Simulation summary

amorphous Al2O3 with 7.2×10¹⁴ OH/cm², reaction [C2H3O2]* + Hf(NMe2)4 → NMe2* + [C2H3O2]Hf(NMe2)3* (Hf(NMe2)4 = tetrakis(dimethylamido)hafnium) at a full inhibitor layer of acetic acid (bound by AcOH + OH* → C2H3O2* + H2O; 5.4 per nm²), less one molecule per cell,, in-plane cell area 1.11 nm², pressure of the gas 10 Pa; transition-state theory on HSE06-D3(BJ)//r²SCAN+rVV10 (remark: not checked against measurements; one patch of a glass that a learned potential made; the reference layer relaxed to a lower form; the slab has a lower form; with estimated vibrations); Ea(from adsorbed state, 250 °C) in the Arrhenius rate law 1.90 eV; log k (base 10, k in s⁻¹) for the surface reaction from the adsorbed state at 250 °C -5.2; log10(forward TOF / s⁻¹) at 250 °C, without the back reaction -15.1
a-Si3N4 with 4.3 NH2/nm² and 4.3 NH/nm², reaction CHO2* + H2 → HCOOH + H* at a full inhibitor layer of HCOOH (bound by HCOOH + NH2* → CHO2* + NH3; 4.3 per nm²), in-plane cell area 1.16 nm², pressure of the gas 10 Pa; transition-state theory on ωB97M-V//r²SCAN+rVV10 (remark: r2SCAN+rVV10 missed its lab check on layers' densities and losses; its edge-sharing tetrahedra may be unusually reactive; one patch of a glass that a learned potential made; the slab has a lower form); Ea(from adsorbed state, 250 °C) in the Arrhenius rate law 2.20 eV; log k (base 10, k in s⁻¹) for the surface reaction from the adsorbed state at 250 °C -10.8; log10 kr (reverse reaction, kr in s⁻¹) at 250 °C 0.9; log10 of the fraction of impinging molecules that react at 250 °C -23.6
Si(100)-(2×1), with one Cl on each dimer atom, reaction Cl* + SiHCl3 → H* + SiCl4, 1.18 nm² cell, gas at 10 Pa; transition-state theory on rev-vdW-DF2//r²SCAN+rVV10 (remark: this method missed its lab check on sticking probabilities); Ea(from adsorbed state, 250 °C) in the Arrhenius rate law 1.82 eV; log k (base 10, k in s⁻¹) for the surface reaction from the adsorbed state at 250 °C -6.1; log10 kr (reverse reaction, kr in s⁻¹) at 250 °C -6.0; log10 of the fraction of impinging molecules that react at 250 °C -20.6
amorphous TiO2 with 4.1 OH per nm², reaction O-H* + MoO2Br2 → O-MoO2Br* + HBr, 1.46 nm² cell, gas at 10 Pa; transition-state theory on ωB97M-V//r²SCAN+rVV10 (remark: r2SCAN+rVV10 missed its lab check on sticking probabilities; a higher saddle may lie on the way; a lower path may exist; one patch of a glass that a learned potential made); Ea(from adsorbed state, 250 °C) in the Arrhenius rate law 0.48 eV; log k (base 10, k in s⁻¹) for the surface reaction from the adsorbed state at 250 °C 8.6; log10 kr (reverse reaction, kr in s⁻¹) at 250 °C 9.8; log10 of the fraction of impinging molecules that react at 250 °C 0.0
amorphous SiO2 with 4.1×10¹⁴ OH/cm², reaction O-H* + Ta(NtBu)(NMe2)3 → O-Ta(NtBu)(NMe2)2* + HNMe2 (Ta(NtBu)(NMe2)3 = (tert-butylimido)tris(dimethylamido)tantalum), in-plane cell area 1.45 nm², pressure of the gas 10 Pa; transition-state theory on ωB97M-V//r²SCAN+rVV10 (remark: r2SCAN+rVV10 missed its lab check on sticking probabilities; a lower path may exist; one patch of a glass that a learned potential made; the saddle may be that of another motion; the slab has a lower form); Ea(from adsorbed state, 250 °C) in the Arrhenius rate law 0.21 eV; log k (base 10, k in s⁻¹) for the surface reaction from the adsorbed state at 250 °C 10.1; log10 kr (reverse reaction, kr in s⁻¹) at 250 °C 3.9; log10 of the fraction of impinging molecules that react at 250 °C 0.0
clean (100) surface of TiN, reaction [C5H7O2]* + WCl5 → Cl* + [C5H7O2]WCl4* at a full inhibitor layer of acetylacetone (enol) (bound by Hacac → C5H7O2* + ½ H2; 3.4 per nm²), in-plane cell area 1.78 nm², pressure of the gas 10 Pa; transition-state theory on r²SCAN+rVV10 (remark: not checked against measurements; each molecule is taken to wait as the bound ion; the adsorbed precursor is ionized, so this holds only at about one per cell; with estimated vibrations); Ea(from adsorbed state, 400 °C) in the Arrhenius rate law 2.05 eV; lg(A/s⁻¹) for the forward reaction of the adsorbed reactant, T = 400 °C 10.6; log k (base 10, k in s⁻¹) for the surface reaction from the adsorbed state at 400 °C -4.7; log10(forward TOF / s⁻¹) at 400 °C, without the back reaction -5.4
bare Cu(111), reaction Ru(EtCp)2 → C14H17Ru* + H* (by C-H scission; Ru(EtCp)2 = bis(ethylcyclopentadienyl)ruthenium) at a full inhibitor layer of benzenethiol (bound by PhSH → C6H5S* + ½ H2; 5.4 per nm²), less one molecule per cell,, 1.48 nm² cell, gas at 10 Pa; transition-state theory on rev-vdW-DF2//r²SCAN+rVV10 (remark: not checked against measurements; an unconfirmed saddle; the inhibitors move aside, over an unknown barrier; with estimated vibrations); Ea(from adsorbed state, 250 °C) in the Arrhenius rate law 2.75 eV; log k (base 10, k in s⁻¹) for the surface reaction from the adsorbed state at 250 °C -12.6; log10 kr (reverse reaction, kr in s⁻¹) at 250 °C 11.4; log10 of the fraction of impinging molecules that react at 250 °C -27.0
hydroxylated monoclinic ZrO2(-111), with 4.5 bridging OH per nm², reaction O-H* + HfCl4 → O-HfCl3* + HCl at a full inhibitor layer of trimethoxy(propyl)silane (bound by Si(nPr)(OMe)3 + H* → SiC5H13O2* + CH4O; 2.3 per nm²), 1.33 nm² cell, gas at 10 Pa; transition-state theory on HSE06-D3(BJ)//r²SCAN+rVV10 (remark: not checked against measurements; other bonds change too; with estimated vibrations); Ea(from adsorbed state, 250 °C) in the Arrhenius rate law 1.11 eV; log k (base 10, k in s⁻¹) for the surface reaction from the adsorbed state at 250 °C 0.6; log10 kr (reverse reaction, kr in s⁻¹) at 250 °C 10.6; log10 of the fraction of impinging molecules that react at 250 °C -11.5
0.50 ML O/W(110) in the (2×1) phase (3-fold hollow sites), reaction aniline → C6H6N* + H* (by C-H scission, on the surface's metal atoms), in-plane cell area 1.13 nm², pressure of the gas 10 Pa; transition-state theory on optB88-vdW//r²SCAN+rVV10 (remark: r2SCAN+rVV10 missed its lab check on sticking probabilities); Ea(from adsorbed state, 250 °C) in the Arrhenius rate law 1.01 eV; log k (base 10, k in s⁻¹) for the surface reaction from the adsorbed state at 250 °C 2.9; log10 kr (reverse reaction, kr in s⁻¹) at 250 °C 9.0; log10 of the fraction of impinging molecules that react at 250 °C -3.7
clean ruthenium (0001) surface, reaction nPrCOOH → C4H7O2* + H* (by O-H scission; nPrCOOH = butanoic acid), in-plane cell area 1.01 nm², pressure of the gas 10 Pa; transition-state theory on rev-vdW-DF2//r²SCAN+rVV10 (remark: this method missed its lab check on sticking probabilities; with estimated vibrations); Ea(from adsorbed state, 250 °C) in the Arrhenius rate law 0.23 eV; log k (base 10, k in s⁻¹) for the surface reaction from the adsorbed state at 250 °C 10.9; log10 kr (reverse reaction, kr in s⁻¹) at 250 °C 1.0; log10 of the fraction of impinging molecules that react at 250 °C 0.0
bare TiSi2(001) in the C54 phase, reaction Hf(NMe2)4 → C8H23HfN4* + H* (by C-H scission; Hf(NMe2)4 = tetrakis(dimethylamido)hafnium) at a full inhibitor layer of pyridine (bound by pyridine → C5H4N* + H*; 3.8 per nm²), less one molecule per cell,, in-plane cell area 1.57 nm², pressure of the gas 10 Pa; transition-state theory on r²SCAN+rVV10 (remark: not checked against measurements; from a constrained structure, not a true saddle; its electronic state is in doubt; the slab has a lower form; with estimated vibrations); Ea(from adsorbed state, 250 °C) in the Arrhenius rate law 1.75 eV; lg(A/s⁻¹) for the forward reaction of the adsorbed reactant, T = 250 °C 8.1; log k (base 10, k in s⁻¹) for the surface reaction from the adsorbed state at 250 °C -8.8; log10 kr (reverse reaction, kr in s⁻¹) at 250 °C 2.1; log10 of the fraction of impinging molecules that react at 250 °C -19.8
clean molybdenum (110) surface, reaction GaMe3 → GaMe2* + Me* (GaMe3 = trimethylgallium) at a full inhibitor layer of (dimethylamino)trimethylsilane (bound by SiMe3(NMe2) → SiC5H14N* + ½ H2; 2.0 per nm²), in-plane cell area 1.54 nm², pressure of the gas 10 Pa; transition-state theory on rev-vdW-DF2//r²SCAN+rVV10 (remark: not checked against measurements; from a constrained structure, not a true saddle; the inhibitors move aside, over an unknown barrier; the top may be a constrained point on the way into the layer; with estimated vibrations); Ea(from adsorbed state, 250 °C) in the Arrhenius rate law 0.17 eV; log k (base 10, k in s⁻¹) for the surface reaction from the adsorbed state at 250 °C 10.4; log10 kr (reverse reaction, kr in s⁻¹) at 250 °C -0.4; log10(forward TOF / s⁻¹) at 250 °C, without the back reaction 0.9
Mo native oxide, modeled as a-MoO3 with 4.1 OH/nm², reaction O-H* + Ru(dmpd)2 → O-Ru(dmpd)* + Hdmpd (Ru(dmpd)2 = bis(2,4-dimethylpentadienyl)ruthenium), in-plane cell area 1.46 nm², pressure of the gas 10 Pa; transition-state theory on HSE06-D3(BJ)//r²SCAN+rVV10 (remark: r2SCAN+rVV10 missed its lab check on sticking probabilities; a structure isn't fully relaxed; an upper limit; from a constrained structure, not a true saddle; includes a surface proton's move; its electronic state is in doubt; one patch of a glass that a learned potential made; with estimated vibrations); Ea(from adsorbed state, 250 °C) in the Arrhenius rate law 1.69 eV; log k (base 10, k in s⁻¹) for the surface reaction from the adsorbed state at 250 °C -3.7
fully OH-covered 4H-SiC(0001) with one OH on each top Si site, reaction O-H* + MoOCl4 → O-MoOCl3* + HCl, in-plane cell area 0.98 nm², pressure of the gas 10 Pa; transition-state theory on HSE06-D3(BJ)//r²SCAN+rVV10 (remark: r2SCAN+rVV10 missed its lab check on sticking probabilities; a higher saddle may lie on the way; an electron probably moves on adsorption; its electronic state is in doubt; on the hexagonally stacked one of this polytype's two terraces); Ea(from adsorbed state, 250 °C) in the Arrhenius rate law 1.05 eV; log k (base 10, k in s⁻¹) for the surface reaction from the adsorbed state at 250 °C 1.1
amorphous HfO2 with 6.7 OH per nm², reaction O-H* + HfCl4 → O-HfCl3* + HCl at a full inhibitor layer of CF3COOH (bound by CF3COOH + OH* → C2O2F3* + H2O; 4.2 per nm²), less one molecule per cell,, 1.19 nm² cell, gas at 10 Pa; transition-state theory on ωB97M-V//r²SCAN+rVV10 (remark: not checked against measurements; from a constrained structure, not a true saddle; one patch of a glass that a learned potential made; the products lie above the transition state; with estimated vibrations); Ea(from adsorbed state, 250 °C) in the Arrhenius rate law 0.83 eV; log k (base 10, k in s⁻¹) for the surface reaction from the adsorbed state at 250 °C 5.1; log10 of the fraction of impinging molecules that react at 250 °C -4.8
Cu2O(100) with a bridging OH density of 5.6 nm⁻², as a model of the native oxide on Cu, reaction Ru(EtCp)2 → C14H17Ru* + H* (by C-H scission; Ru(EtCp)2 = bis(ethylcyclopentadienyl)ruthenium) at a full inhibitor layer of acetic acid (bound by AcOH + OH* → C2H3O2* + H2O; 5.6 per nm²), in-plane cell area 1.43 nm², pressure of the gas 10 Pa; transition-state theory on optB88-vdW//r²SCAN+rVV10 (remark: not checked against measurements; a higher saddle may lie on the way; other bonds change too; with estimated vibrations); Ea(from adsorbed state, 250 °C) in the Arrhenius rate law 2.97 eV; log k (base 10, k in s⁻¹) for the surface reaction from the adsorbed state at 250 °C -14.6; log10 kr (reverse reaction, kr in s⁻¹) at 250 °C 6.9; log10(forward TOF / s⁻¹) at 250 °C, without the back reaction -22.0
dimerized Ge(100)-(2×1) surface saturated with one H atom per dimer atom, reaction Ge-H* + SiH2Cl2 → Ge-Cl* + SiH3Cl, in-plane cell area 1.28 nm², pressure of the gas 10 Pa; transition-state theory on ωB97M-V//r²SCAN+rVV10 (remark: r2SCAN+rVV10 missed its lab check on sticking probabilities); Ea(from adsorbed state, 250 °C) in the Arrhenius rate law 1.56 eV; log k (base 10, k in s⁻¹) for the surface reaction from the adsorbed state at 250 °C -2.7; log10 kr (reverse reaction, kr in s⁻¹) at 250 °C -0.5; log10 of the fraction of impinging molecules that react at 250 °C -15.5
w-CoO(0001) with a bridging OH density of 5.7 × 10¹⁴ cm⁻² (Co native oxide model), reaction Ru(EtCp)2 → C14H17Ru* + H* (by C-H scission, and then H2O leaves to the gas, taking the surface's OH with it; Ru(EtCp)2 = bis(ethylcyclopentadienyl)ruthenium), in-plane cell area 1.40 nm², pressure of the gas 10 Pa; transition-state theory on HSE06-D3(BJ)//r²SCAN+rVV10 (remark: r2SCAN+rVV10 missed its lab check on sticking probabilities; an approximate top, which may be no true saddle; other bonds change too); Ea(from adsorbed state, 250 °C) in the Arrhenius rate law 0.82 eV; log k (base 10, k in s⁻¹) for the surface reaction from the adsorbed state at 250 °C 4.9; log10 kr (reverse reaction, kr in s⁻¹) at 250 °C 8.4; log10 of the fraction of impinging molecules that react at 250 °C -7.9
bare Si0.5Ge0.5(100), with buckled dimers (p(2×2)), reaction SiHCl3 → SiHCl2* + Cl*, 1.22 nm² cell, gas at 10 Pa; transition-state theory on optB88-vdW//r²SCAN+rVV10 (remark: r2SCAN+rVV10 missed its lab check on sticking probabilities; a lower path may exist; one random arrangement of the alloy); Ea(from adsorbed state, 250 °C) in the Arrhenius rate law 0.39 eV; log k (base 10, k in s⁻¹) for the surface reaction from the adsorbed state at 250 °C 8.0; log10 kr (reverse reaction, kr in s⁻¹) at 250 °C -5.5; log10 of the fraction of impinging molecules that react at 250 °C -4.0
amorphous Ta2O5 with 4.7×10¹⁴ OH/cm², reaction O-H* + SiMe2(NMe2)2 → O-SiMe2(NMe2)* + HNMe2 (SiMe2(NMe2)2 = bis(dimethylamino)dimethylsilane), in-plane cell area 1.27 nm², pressure of the gas 10 Pa; transition-state theory on rev-vdW-DF2//r²SCAN+rVV10 (remark: this method missed its lab check on sticking probabilities; a lower path may exist; one patch of a glass that a learned potential made; the saddle may be that of another motion; the slab has a lower form; with estimated vibrations); Ea(from adsorbed state, 250 °C) in the Arrhenius rate law 0.44 eV; log k (base 10, k in s⁻¹) for the surface reaction from the adsorbed state at 250 °C 10.2; log10 kr (reverse reaction, kr in s⁻¹) at 250 °C 4.2; log10 of the fraction of impinging molecules that react at 250 °C 0.0